Computed values

NiSe, sheet / r2SCAN / density of states within about 0.2 eV of the Fermi level: 1.181 states/eV per atom
RhSi (P2₁/c) / PBE / shortest distance from Rh to its first shell of neighbours: 2.421 Å / longest distance from Rh to its first shell of neighbours: 3.019 Å
Er₄SmNi₂Bi (I4/mcm) / PBE / formation energy: -0.45 eV/atom
Rb2PbGeO4 (C2), on the lattice of Cs2PbGeO4 / LDA (remark: doubtful) / hole mass (harmonic mean over directions): 5.046 m_e
La₂ScAl₃O₉ (Cmmm) / SevenNet-0 (machine-learned potential) / formation energy: -3.19 eV/atom
HfZrTi₂Se₈ (Cmm2) / revTPSS (remark: doubtful: it includes the strain energy of another functional's geometry) / formation energy: -1.11 eV/atom
CdGeAs2 (Amm2) / PBE / density: 5.176 g/cm³ / mean distance to the nearest neighbour: 2.518 Å / lattice constant a: 8.482 Å / lattice constant b: 8.387 Å / lattice constant c: 12.08 Å [observed: CdGeAs2 (amorphous): density = 5.35 g/cm³ (melt-quenched glass)]
SrPbTiSnSe₆ (F4̄3m) / r2SCAN / density of states within about 0.2 eV of the Fermi level: 0.450 states/eV per atom